Calculated properties

MS-B86bl gives monoclinic ordered InSe₀.₅S₀.₅ (space group P2/m) (remark: doubtful: it includes the strain energy of another functional's geometry) an energy of mixing from InS and InSe in the R-3m structure of 1.809 meV/atom.